{"formula": "ilmenite-type zinc metatitanate", "case": "Ir_{Ti}, 12.5% Ir substitution", "xc": "N12", "net spin magnetisation per cell [μB]": 0.999, "maximum local spin moment [μB]": 0.575}
{"formula": "In2Ga3P2Sb3(010) surface", "sg": "Cm, #8", "case": "6.4 Å slab", "xc": "HISS+SOC", "ionization potential (IP) [eV]": 5.44}
{"formula": "Mn3Co4Al", "sg": "I4/mmm, #139", "case": "neutral Mn_{Co}, 32-atom simulation cell", "xc": "PBEsol", "remark": "doubtful", "density of states within about 0.4 eV of the Fermi energy [states/eV per atom]": 0.658, "spin polarization near EF [%]": 73.60, "net spin magnetisation per cell [μB]": 45.99, "maximum local spin moment [μB]": 2.783}
{"formula": "VNiGa(11-20) surface", "sg": "P63/mmc, #194", "case": "6.2 Å slab", "xc": "HSE06", "calculated energy band gap [eV]": 0.00}
{"formula": "MgHfZn(100) surface", "sg": "P4/nmm, #129", "case": "6.4 Å slab", "xc": "optB88-vdW", "density of states within about 0.2 eV of the Fermi energy [states/eV per atom]": 0.761}
{"formula": "WMoSeTe3", "sg": "Pmm2, #25", "xc": "DD-RSH-CAM", "calculated largest eigenvalue gap in the neighborhood of the Fermi level [eV]": 1.098, "calculated ε(lowest unoccupied) − ε(highest occupied) [eV]": 1.098}
{"formula": "MnCo4Ga5(110) surface", "sg": "P4/mmm, #123", "case": "7.9 Å slab", "xc": "PBEsol", "density of states within about 0.2 eV of the Fermi energy [states/eV per atom]": 0.810, "spin polarization near EF [%]": -3.51, "maximum local spin moment [μB]": 3.114}
{"formula": "Ag2Au7Cu", "sg": "Pm, #6", "xc": "r²SCAN", "remark": "doubtful: the cell and its end members may not have kept one structure", "energy relative to the composition-weighted average of Ag9Cu and Au9Cu in their P2/m forms [meV atom⁻¹]": -44.16}
{"formula": "FeSO4", "sg": "Pnma", "xc": "PBEsol+DMFT", "largest screened d-shell local moment in the paramagnetic phase [μB]": 3.868, "max. instantaneous d moment [μB]": 3.885}
{"formula": "Sc5SnTe5", "sg": "C2/m, #12", "xc": "SOGGA", "density of states within about 0.4 eV of the Fermi energy [states/eV per atom]": 0.319}
{"formula": "Cd2ZnSeTe2", "sg": "I-4m2", "case": "neutral Zn vacancy, 30-atom cell, from the pure elements", "xc": "SCAN", "remark": "doubtful: it includes the strain energy of another functional's geometry", "defect formation energy [eV]": 2.75}
{"formula": "In2PAs(100) surface", "sg": "Pmn21, #31", "case": "4.2 Å slab", "xc": "HSE06", "mean NN distance [angstrom]": 2.527, "distance between the top and bottom atomic planes of the slab [angstrom]": 2.828, "smallest interatomic separation [angstrom]": 2.482}
{"formula": "La8GeSe4S3", "sg": "R-3m", "xc": "PET-OMat-S (machine-learned potential)", "E_f [eV atom⁻¹]": -1.94}
{"formula": "V2AuS4", "sg": "Imm2", "case": "neutral Au-on-S antisite (3-fold site), 35-atom cell", "xc": "HSE06", "density of states within about 0.4 eV of the Fermi energy [states/eV per atom]": 0.381}
{"formula": "Co2Pt3Ni4", "sg": "C2/m, #12", "xc": "EAM (force field)", "lowest zone-center optical phonon frequency (negative if imaginary) [1/cm]": 90.52}
{"formula": "RuRh2Co(110) surface", "sg": "P4/mmm, #123", "case": "5.6 Å slab", "xc": "PBEsol+DMFT", "calculated energy band gap [eV]": 0.00}
{"formula": "Zr5CoSb3", "sg": "P63/mcm", "case": "Ti substituting for Zr (17-fold site), 1 in 20", "xc": "HSE12s", "density of states within about 0.4 eV of the Fermi energy [states/eV per atom]": 0.545}
{"formula": "L12 Pt3Sn", "sg": "Pm-3m", "case": "Ge substituting for Sn, 1 in 8", "xc": "PBEsol", "density of states within about 0.4 eV of the Fermi energy [states/eV per atom]": 0.352}
{"formula": "SrGeN2(110) surface", "sg": "I-42d, #122", "case": "4.0 Å slab", "xc": "PBEsol", "calculated energy band gap [eV]": 1.47}
{"formula": "Ag7Sn", "sg": "Fm-3m, #225", "case": "neutral Sn_{Ag} (next to 10 Ag and 2 Sn), 32-atom simulation cell", "xc": "PBEsol", "density of states within about 0.4 eV of the Fermi energy [states/eV per atom]": 0.294}
{"formula": "InGa3P3As", "sg": "Cm, #8", "case": "S_{P} (site 2 of 4), 1 out of 12", "xc": "HSE06", "calculated largest eigenvalue gap in the neighborhood of the Fermi level [eV]": 1.665, "calculated ε(lowest unoccupied) − ε(highest occupied) [eV]": 0.000}
{"formula": "Rb4SeTe", "sg": "R-3m, #166", "xc": "HSE06", "mean atomic volume [Å³ per atom]": 47.9}
{"formula": "LaPtAs", "sg": "P63/mmc, #194", "case": "Al_{Pt}, 1 out of 8", "xc": "r2SCAN+D3(BJ)", "substitution energy [eV]": 2.08}
{"formula": "CaZn2AlSn", "sg": "F222, #22", "xc": "HSE06", "bulk elastic modulus [GPa]": 58}